Computed values

Task: estimate the PBEsol on HSE06 geometries result for the aluminum-silicon pair (Al_Si–Si_C) in 4H-SiC (P6_3mc) (4H polytype, charge 0, spin 1/2, on the quasi-cubic site of C and the quasi-cubic site of Si, about C3v symmetry, nucleus: Si with 4 C at 1.87 to 1.92 Å, 4.73 Å from the atom with the most spin, mean of 3 alike) (remark: the isotropic part lacks core polarization).
Answer: ²⁹Si isotropic hyperfine coupling constant -10.8 MHz and silicon-29 dipolar hyperfine coupling constant (A∥ − A_iso)/2 -2.59 MHz

Q: What does binary-encounter-Bethe (BEB) theory on Hartree-Fock orbitals with an ωB97M-V threshold give for gaseous MnH(CO)5 (name: pentacarbonylhydridomanganese) (remark: not checked against measurements; its ionization threshold is unsure)?
A: The electron-impact TICS at 12 eV is 0.794 Å² and the electron-impact TICS at 15 eV is 1.66 Å².

Q: What does rev-vdW-DF2 give for the dissociation of adsorbed HCOOH into adsorbed CHOH and O on (CH3)3CN-precovered Mo(321) (3.0 (CH3)3CN per nm²) (1.67 nm² cell) (remark: this method missed its lab check on clean surfaces' barriers; the layer has a lower arrangement that the search missed; counts from the reactant's rearranged layer; the search may have missed a lower arrangement of the layer; any barrier to entering the layer is left out)?
A: The transition-state energy referenced to the vapor-phase reactant is -1.08 eV.

Task: estimate the HSE06 on r2SCAN geometries result for a Zn atom (bonded to 5 O; 3.37 Å from the defect) at an O vacancy holding one H (charge +1; as H on metal; the missing O was bonded to 1 In, 1 Ga and 2 Zn; nearest metals Zn at 1.8 Å, Zn at 1.9 Å, In at 2.2 Å, Ga at 2.3 Å and Zn at 3.4 Å) in a-In–Ga–Zn–O with cation ratio In:Ga:Zn = 2:1:3 (remark: such values missed their lab check; a learned potential made the glass).
Answer: zinc-67 quadrupolar coupling C_Q -20.7 MHz

Q: What does rev-vdW-DF2 give for the Al(CH3)3* → Al(CH3)2* + CH3* step on a mixed Al/Co-terminated CoAl(110) slab carrying 3.3 co-adsorbed CH2CHCH2 per nm² (0.91 nm² cell) (remark: this method missed its lab check on clean surfaces' barriers; only an estimate, as no saddle converged; DFT didn't follow the whole path)?
A: The activation barrier relative to the adsorbed reactant is 0.51 eV, the reverse barrier referenced to the products adsorbed separately is 1.44 eV and the transition-state energy referenced to the vapor-phase reactant is -0.43 eV.

Q: What does HSE06 ΔSCF on r2SCAN geometries give for Zr on La's site next to interstitial O in hexagonal La2O3 (P-3m1) (charge -1, atom: Zr with 5 O at 1.94 to 2.24 Å, part of the defect) (remark: such values missed their lab check, which had only other elements)?
A: The Zr 3d core-level binding energy shift relative to substitutional Zr on the La site in charge state +1 is -0.87 eV.

Q: What does PBEsol ΔSCF on r2SCAN geometries give for Se on As's site next to interstitial H in zinc-blende GaAs (F-43m) (charge 0, atom: As with 4 Ga at 2.42 to 2.46 Å, 3.0 Å from the defect) (remark: such values missed their lab check; one k-point can split like atoms by about 0.3 eV)?
A: The As 3d core-level binding energy shift from the defect-free crystal is -0.13 eV.

Q: What does optB88-vdW//rev-vdW-DF2 give for CCHCCH(O)CH2CH2CC* on Ir(100) (remark: the same calculation in rev-vdW-DF2 missed its lab check)?
A: The E_form (ref. CH4(g), H2O(g), H2(g)) is 7.19 eV.

Task: estimate the r2SCAN result for H interstitial close to the Ge(001)/HfO2 interface (0.5 Å into the Ge from interface 2, the lower (001) face of Ge against HfO2, bonded to 1 O at charge +1, bonded to 1 O at charge -1) (remark: one site in one model; the H stays a proton, with its electrons on the stack's own atoms; its depth differs with its charge; the same calculation in HSE06 missed its lab check).
Answer: effective correlation energy U (negative for negative-U behavior), charge state 0 -4.50 eV

Q: What does PBEsol on HSE06 geometries give for the gallium-vacancy pair (Ga_Ti–V_O) in rutile TiO2 (charge 0, spin 1/2, about C1 symmetry, nucleus: Ti with 6 O at 1.86 to 2.03 Å, 2.83 Å from the atom with the most spin) (remark: hardly checked against measurements for such a metal; the defect's images may have set the spin's place; the orbital term is left out, and may be large)?
A: The ⁴⁷Ti anisotropic hyperfine coupling b (A∥ = a + 2b) is -1.71 MHz.

Q: What does harmonic transition-state theory on RPBE//rev-vdW-DF2 give for the reaction HF* → F* + H* on Si-terminated Mo3Si(110) precovered with 17.7 F per nm² (1.35 nm² cell) (remark: the surface itself rearranges; the barrier may be too high, as the path starts above the reactants' lowest state; the layer rearranges into a higher form than its reference, and a lower one may exist)?
A: The log₁₀ of the forward rate constant kf (s⁻¹) at 200 °C is -14.3, the log₁₀ of the forward rate constant kf (s⁻¹) at 300 °C is -10.0 and the log₁₀ of the forward rate constant kf (s⁻¹) at 400 °C is -6.9.

Task: estimate the HSE06 ΔSCF on r2SCAN geometries result for a silver substitutional on indium in zinc blende InP (charge -2, atom: In with 4 P at 2.52 to 2.58 Å, 4.1 Å from the defect) (remark: such values missed their lab check, which had only other elements; one k-point can split like atoms by about 0.3 eV).
Answer: In 3d core-level binding energy shift from the defect-free crystal -0.61 eV